1. orthorhombic AlAsO3 in Pnma, orthorhombic, start: r²SCAN, carriers: holes: G0W0 from r²SCAN, with spin-orbit coupling where it matters, at 300 K G0W0 hole density-of-states effective mass 5.90 mₑ
2. lanarkite-type MoPb2O5: G0W0 from r²SCAN, with spin-orbit coupling where it matters, at 300 K G0W0 hole density-of-states effective mass 4.51 mₑ
3. trigonal Mg2CaN2 in P-3m1, trigonal, start: r²SCAN, carriers: holes: G0W0 from r²SCAN, with spin-orbit coupling where it matters, at 300 K G0W0 hole density-of-states effective mass 1.81 mₑ
4. tetragonal BaTe3 in P-42_1m, tetragonal: G0W0 from r²SCAN, with spin-orbit coupling where it matters, at 300 K G0W0 hole density-of-states effective mass 4.18 mₑ